First-principles data

Crystal; Symmetry; expt.; Functional; Remark; Result
TaTiMo10; I4/mmm; -; MACE-MPA-0 (machine-learned potential); -; "Hill shear modulus 102.7 GPa; isotropic Young's modulus in the Voigt–Reuss–Hill (VRH) scheme 274.9 GPa; highest zone-center phonon frequency of the computed cell 252.3 cm-1; TiMo5–TaMo5 mixing energy (P4/mmm endmembers as reference) -3.279 meV per atom"
TiTaCo8Cu2; R3m; -; MACE-MPA-0 (machine-learned potential); -; "Hill shear modulus 79.59 GPa; isotropic Young's modulus in the Voigt–Reuss–Hill (VRH) scheme 211.8 GPa; elastic modulus C11 320.8 GPa; elastic modulus C12 154.9 GPa; elastic modulus C13 147.8 GPa; elastic modulus C33 329.1 GPa"
rock salt ZnO; -; "ZnO (P63mc): Young's modulus 120 GPa (303 K), Poisson's ratio 0.34; ZnO (zincite, P63mc): shear modulus 44.2 GPa (polycrystal, 298 K, 99% dense, ultrasonic interferometry)"; MACE-MPA-0 (machine-learned potential); -; "Hill shear modulus 67.04 GPa; isotropic Young's modulus in the Voigt–Reuss–Hill (VRH) scheme 179.2 GPa; elastic modulus C11 241.7 GPa; elastic modulus C12 153.1 GPa; elastic modulus C44 88.49 GPa; Poisson's ratio (Voigt–Reuss–Hill average) 0.337"
ordered Si0.5Ge1.5CO2; C2; -; MACE-MPA-0+D3(BJ) (machine-learned potential); -; "Hill shear modulus 43.43 GPa; isotropic Young's modulus in the Voigt–Reuss–Hill (VRH) scheme 110.9 GPa; highest zone-center phonon frequency of the computed cell 730.4 cm-1; Ge2CO2–Si2CO2 mixing energy (I-4m2 endmembers as reference) -11.54 meV per atom; Poisson's ratio (Voigt–Reuss–Hill average) 0.277"
vacancy-ordered double perovskite Rb2SnCl6; -; -; DFT-PBEsol; -; "Hill shear modulus 6.87 GPa; isotropic Young's modulus in the Voigt–Reuss–Hill (VRH) scheme 17.47 GPa; elastic modulus C11 19.44 GPa; elastic modulus C12 9.32 GPa; elastic modulus C44 8.44 GPa; Poisson's ratio (Voigt–Reuss–Hill average) 0.271"
CaSbAsO6; P312; -; DFT-PBEsol; -; "Hill shear modulus 58.99 GPa; isotropic Young's modulus in the Voigt–Reuss–Hill (VRH) scheme 150.9 GPa; highest zone-center phonon frequency of the computed cell 683.4 cm-1; CaSb2O6–CaAs2O6 mixing energy (P-31m endmembers as reference) 14.71 meV per atom; Poisson's ratio (Voigt–Reuss–Hill average) 0.280; polycrystalline longitudinal sound velocity 6.260 km s⁻¹"
Cd4Zn3HgSe8; Cm; -; Stillinger-Weber (force field); -; "Hill shear modulus 28.68 GPa; isotropic Young's modulus in the Voigt–Reuss–Hill (VRH) scheme 73.91 GPa; highest zone-center phonon frequency of the computed cell 313.6 cm-1; CdHgSe2–CdZnSe2 mixing energy (Pmn21 endmembers as reference) 3.088 meV per atom"
NbTi3O8; Cmmm; -; SevenNet-l3i5 (machine-learned potential); -; "Hill shear modulus 89.88 GPa; isotropic Young's modulus in the Voigt–Reuss–Hill (VRH) scheme 235.5 GPa; Poisson's ratio (Voigt–Reuss–Hill average) 0.310"
ordered MoS1.75Se0.25; P3m1; -; SevenNet-0+D3(BJ) (machine-learned potential); -; "Hill shear modulus 26.13 GPa; isotropic Young's modulus in the Voigt–Reuss–Hill (VRH) scheme 68.24 GPa; elastic modulus C11 192.2 GPa; elastic modulus C12 95.32 GPa; elastic modulus C13 12.67 GPa; elastic modulus C33 50.59 GPa"
CoNiSi4; P4/mmm; -; GFN1-xTB (tight binding); -; "Hill shear modulus 30.90 GPa; isotropic Young's modulus in the Voigt–Reuss–Hill (VRH) scheme 85.71 GPa; NiSi2–CoSi2 mixing energy (Fm-3m endmembers as reference) -9.238 meV per atom"
Sr2SnBiP2; P4mm; -; PET-OMat-S (machine-learned potential); -; "Hill shear modulus 19.94 GPa; isotropic Young's modulus in the Voigt–Reuss–Hill (VRH) scheme 51.38 GPa; elastic modulus C11 67.96 GPa; elastic modulus C12 39.48 GPa; elastic modulus C13 14.32 GPa; elastic modulus C33 92.28 GPa"
ordered GeS0.5Se0.25Te0.25; Pm; -; rev-vdW-DF2; -; "Hill shear modulus 18.81 GPa; isotropic Young's modulus in the Voigt–Reuss–Hill (VRH) scheme 46.29 GPa; Poisson's ratio (Voigt–Reuss–Hill average) 0.230"
MgGeO3; C2/m; -; DFT-PBEsol; -; "Hill shear modulus 39.79 GPa; isotropic Young's modulus in the Voigt–Reuss–Hill (VRH) scheme 109.4 GPa"
Ge3SnSi2N8; Pm; -; PET-MAD-S 1.6 (machine-learned potential); -; "Hill shear modulus 80.97 GPa; isotropic Young's modulus in the Voigt–Reuss–Hill (VRH) scheme 209.3 GPa; highest zone-center phonon frequency of the computed cell 974.4 cm-1; Ge3Si3N8–Ge3Sn3N8 mixing energy (Pm endmembers as reference) 48.73 meV per atom"
CdInAlO4; R3m; -; SevenNet-0+D3(BJ) (machine-learned potential); -; "Hill shear modulus 31.61 GPa; isotropic Young's modulus in the Voigt–Reuss–Hill (VRH) scheme 88.77 GPa; elastic modulus C11 198.0 GPa; elastic modulus C12 117.2 GPa; elastic modulus C13 127.4 GPa; elastic modulus C33 263.0 GPa"
KSbSe2; P2/c; -; PET-MAD-S 1.6 (machine-learned potential); -; "Hill shear modulus 6.34 GPa; isotropic Young's modulus in the Voigt–Reuss–Hill (VRH) scheme 16.75 GPa; Poisson's ratio (Voigt–Reuss–Hill average) 0.322; polycrystalline longitudinal sound velocity 2.458 km s⁻¹; shear sound speed (polycrystalline) 1.261 km s⁻¹; ΘD (elastic) 130.8 K"
Al5InAs3P3; P1; -; GFN1-xTB (tight binding); -; "Hill shear modulus 28.71 GPa; isotropic Young's modulus in the Voigt–Reuss–Hill (VRH) scheme 74.90 GPa; highest zone-center phonon frequency of the computed cell 418.9 cm-1; Al5InP6–Al5InAs6 mixing energy (Cm endmembers as reference) -26.52 meV per atom"
HfSn2GeO8; P-1; -; SevenNet-l3i5 (machine-learned potential); -; "Hill shear modulus 93.16 GPa; isotropic Young's modulus in the Voigt–Reuss–Hill (VRH) scheme 240.2 GPa; highest zone-center phonon frequency of the computed cell 749.0 cm-1; HfSn3O8–HfGe3O8 mixing energy (C2/m endmembers as reference) 12.94 meV per atom; Poisson's ratio (Voigt–Reuss–Hill average) 0.289; polycrystalline longitudinal sound velocity 6.623 km s⁻¹"
ordered InTe0.25Se0.5S0.25; Pm; -; MACE-MPA-0+D3(BJ) (machine-learned potential); -; "Hill shear modulus 13.20 GPa; isotropic Young's modulus in the Voigt–Reuss–Hill (VRH) scheme 33.30 GPa; highest zone-center phonon frequency of the computed cell 254.3 cm-1; In4Se3S–In4Te3S mixing energy (Pm endmembers as reference) 6.172 meV per atom; Poisson's ratio (Voigt–Reuss–Hill average) 0.261"
Hg3Mg3Se4S2; Cm; -; MACE-MPA-0 (machine-learned potential); -; "Hill shear modulus 15.25 GPa; isotropic Young's modulus in the Voigt–Reuss–Hill (VRH) scheme 41.16 GPa; highest zone-center phonon frequency of the computed cell 294.9 cm-1; HgMgS2–HgMgSe2 mixing energy (P3m1 endmembers as reference) 0.559 meV per atom"
InNbP2Br2; Pm; -; PBE+D3(BJ); -; "Hill shear modulus 11.10 GPa; isotropic Young's modulus in the Voigt–Reuss–Hill (VRH) scheme 29.08 GPa"
Mo6AlPt; Pm-3; -; PET-OMat-S (machine-learned potential); -; "Hill shear modulus 88.82 GPa; isotropic Young's modulus in the Voigt–Reuss–Hill (VRH) scheme 234.7 GPa; highest zone-center phonon frequency of the computed cell 333.2 cm-1; Mo3Al–Mo3Pt mixing energy (Pm-3n endmembers as reference) -36.24 meV per atom; Poisson's ratio (Voigt–Reuss–Hill average) 0.321; polycrystalline longitudinal sound velocity 5.622 km s⁻¹"
ScCuTe2; P3m1; -; MACE-MPA-0 (machine-learned potential); -; "Hill shear modulus 22.18 GPa; isotropic Young's modulus in the Voigt–Reuss–Hill (VRH) scheme 58.91 GPa; elastic modulus C11 89.81 GPa; elastic modulus C12 43.44 GPa; elastic modulus C13 38.80 GPa; elastic modulus C33 92.35 GPa"
InGa2Sb3; Imm2; -; DFT-PBE; doubtful; "Hill shear modulus 24.01 GPa; isotropic Young's modulus in the Voigt–Reuss–Hill (VRH) scheme 60.47 GPa; Poisson's ratio (Voigt–Reuss–Hill average) 0.259; empirically predicted hardness HV 3.625 GPa; polycrystalline longitudinal sound velocity 3.717 km s⁻¹; shear sound speed (polycrystalline) 2.119 km s⁻¹"
ZnSiCS; R3m; -; PET-OMat-S (machine-learned potential); -; "Hill shear modulus 87.38 GPa; isotropic Young's modulus in the Voigt–Reuss–Hill (VRH) scheme 212.4 GPa; elastic modulus C11 249.1 GPa; elastic modulus C12 54.66 GPa; elastic modulus C13 48.80 GPa; elastic modulus C33 324.2 GPa"
WGeSi; Cmmm; -; PET-OMAD-S (machine-learned potential); -; "Hill shear modulus 153.3 GPa; isotropic Young's modulus in the Voigt–Reuss–Hill (VRH) scheme 366.9 GPa; Poisson's ratio (Voigt–Reuss–Hill average) 0.196; polycrystalline longitudinal sound velocity 6.037 km s⁻¹; shear sound speed (polycrystalline) 3.711 km s⁻¹; ΘD (elastic) 504.1 K"
FePdNi2; I4/mmm; -; EAM (force field); -; "Hill shear modulus 48.68 GPa; isotropic Young's modulus in the Voigt–Reuss–Hill (VRH) scheme 131.6 GPa; elastic modulus C11 179.4 GPa; elastic modulus C12 132.6 GPa; elastic modulus C13 133.2 GPa; elastic modulus C33 174.7 GPa"
YScNb2O8; P2; -; SevenNet-0 (machine-learned potential); doubtful: the cell is unstable against strain in DFT; "Hill shear modulus 40.34 GPa; isotropic Young's modulus in the Voigt–Reuss–Hill (VRH) scheme 109.5 GPa; Poisson's ratio (Voigt–Reuss–Hill average) 0.358; polycrystalline longitudinal sound velocity 6.104 km s⁻¹; shear sound speed (polycrystalline) 2.873 km s⁻¹; ΘD (elastic) 412.9 K"
Sn2GeW3O15; Cm; -; SevenNet-l3i5 (machine-learned potential); -; "Hill shear modulus 49.11 GPa; isotropic Young's modulus in the Voigt–Reuss–Hill (VRH) scheme 132.2 GPa; highest zone-center phonon frequency of the computed cell 926.7 cm-1; Poisson's ratio (Voigt–Reuss–Hill average) 0.346; polycrystalline longitudinal sound velocity 5.520 km s⁻¹; shear sound speed (polycrystalline) 2.677 km s⁻¹"
ordered Ga0.5Al1.5BN3; Cm; -; PET-OMAD-S (machine-learned potential); -; "Hill shear modulus 91.80 GPa; isotropic Young's modulus in the Voigt–Reuss–Hill (VRH) scheme 233.1 GPa; Poisson's ratio (Voigt–Reuss–Hill average) 0.270; polycrystalline longitudinal sound velocity 8.960 km s⁻¹; shear sound speed (polycrystalline) 5.032 km s⁻¹; ΘD (elastic) 779.4 K"
Ru3AlSi2; P-3m1; -; PET-OMAD-S (machine-learned potential); -; "Hill shear modulus 110.8 GPa; isotropic Young's modulus in the Voigt–Reuss–Hill (VRH) scheme 286.9 GPa; highest zone-center phonon frequency of the computed cell 352.5 cm-1; RuAl–RuSi mixing energy (Pm-3m endmembers as reference) -69.90 meV per atom; Poisson's ratio (Voigt–Reuss–Hill average) 0.295; polycrystalline longitudinal sound velocity 6.663 km s⁻¹"
ordered HgTe0.25Se0.75; P-43m; -; PET-OMat-S+D3(BJ) (machine-learned potential); -; "Hill shear modulus 13.59 GPa; isotropic Young's modulus in the Voigt–Reuss–Hill (VRH) scheme 36.90 GPa; highest zone-center phonon frequency of the computed cell 159.5 cm-1; HgSe–HgTe mixing energy (F-43m endmembers as reference) 5.071 meV per atom; Poisson's ratio (Voigt–Reuss–Hill average) 0.358; polycrystalline longitudinal sound velocity 2.799 km s⁻¹"